Calculated properties

Calculations on orthorhombic Pr2Ni2Pb (space group Cmmm) with r²SCAN yield a bulk modulus of 70 GPa. Calculations on trigonal Sc4As2S3 (space group P-3m1) with r2SCAN+rVV10 yield a bulk modulus of 49 GPa.